Calculated properties

the gas-phase dissociative electron attachment e⁻ + ZrCp(NMe2)2 → ZrCp(NMe2) + NMe2⁻ by r2SCAN-D4//ωB97X-D3(BJ) (remark: not checked against measurements) => thermodynamic threshold energy at 0 K 3.20 eV
gas-phase dissociative ionization e⁻ + YCl3(NCMe) → YCl2(NCMe) + Cl⁺ + 2 e⁻, NCMe: acetonitrile by B2GP-PLYP-D3(BJ)//ωB97X-D3(BJ) (remark: not checked against measurements) => thermodynamic threshold energy at 0 K 18.16 eV
electron-induced heterolytic cleavage ScO(OH) → Sc(OH)⁺ + O⁻ in the gas phase by B2GP-PLYP-D3(BJ)//ωB97X-D3(BJ) (remark: not checked against measurements) => thermodynamic threshold energy at 0 K 11.63 eV
the gas-phase dissociative electron attachment e⁻ + SiHMeCl → SiMeCl⁻ + H by CCSD(T)//ωB97X-D3(BJ) (remark: not checked against measurements) => thermodynamic threshold energy at 0 K 1.58 eV
the gas-phase dissociative electron attachment e⁻ + IrCp(NMe3) → IrCp⁻ + NMe3 by PBE0-D3(BJ)//ωB97X-D3(BJ) (remark: not checked against measurements) => thermodynamic threshold energy at 0 K 0.65 eV
gas-phase ion-pair formation e⁻ + Si(iBu)Cl2 → Si(iBu)Cl⁺ + Cl⁻ + e⁻ by r2SCAN-D4//ωB97X-D3(BJ) (remark: not checked against measurements) => thermodynamic threshold energy at 0 K 7.91 eV
dissociative ionization of gas-phase WSF3 by electron impact to give WF3⁺ + S + 2e⁻ by r2SCAN-D4//ωB97X-D3(BJ) (remark: not checked against measurements; a ground state's spin is unsure) => thermodynamic threshold energy at 0 K 13.55 eV
gas-phase dissociative ionization e⁻ + ZnF(acac) → Zn(acac)⁺ + F + 2 e⁻, acac: acetylacetonato by PBE0-D3(BJ)//ωB97X-D3(BJ) (remark: not checked against measurements) => thermodynamic threshold energy at 0 K 11.99 eV
gas-phase dissociative electron attachment e⁻ + PHEt → PEt⁻ + H by CCSD(T)//ωB97X-D3(BJ) (remark: not checked against measurements) => thermodynamic threshold energy at 0 K 2.44 eV
gas-phase dissociative ionization e⁻ + Me2CO → CH3C(O)CH2 + H⁺ + 2 e⁻, parent molecule: acetone by ωB97M-V//ωB97X-D3(BJ) => thermodynamic threshold energy at 0 K 17.54 eV
the gas-phase dissociative ionization e⁻ + In(C5Me5)Me → InMe + C5Me5⁺ + 2 e⁻ by B2GP-PLYP-D3(BJ)//ωB97X-D3(BJ) (remark: not checked against measurements) => thermodynamic threshold energy at 0 K 7.83 eV
electron-induced heterolytic cleavage ZrF2Cl → ZrFCl⁺ + F⁻ in the gas phase by CCSD(T)//ωB97X-D3(BJ) (remark: not checked against measurements) => thermodynamic threshold energy at 0 K 10.83 eV
gas-phase electron-impact dissociative ionization LaCl3(PH3) + e⁻ → Cl⁺ + LaCl2(PH3) + 2e⁻ by ωB97M-V//ωB97X-D3(BJ) (remark: not checked against measurements) => thermodynamic threshold energy at 0 K 18.51 eV
gas-phase dissociative ionization e⁻ + GaH2(OMe) → GaH2⁺ + OCH3 + 2 e⁻ by r2SCAN-D4//ωB97X-D3(BJ) (remark: not checked against measurements) => thermodynamic threshold energy at 0 K 10.96 eV
gas-phase dissociative electron attachment e⁻ + SnCl3(NEtMe) → SnCl3⁻ + NEtMe by r2SCAN-D4//ωB97X-D3(BJ) (remark: not checked against measurements) => thermodynamic threshold energy at 0 K -1.79 eV
gas-phase dissociative ionization e⁻ + GaMe2Et → GaMeEt + CH3⁺ + 2 e⁻ by r2SCAN-D4//ωB97X-D3(BJ) (remark: not checked against measurements) => thermodynamic threshold energy at 0 K 13.11 eV